First-principles data

Q: What does r²SCAN+rVV10 give for ZnSb2 in P43212?
A: The calculated band gap is 0.40 eV.

Q: What does HSE06 give for BaHfP2 in R-3m?
A: The calculated band gap is 0.00 eV.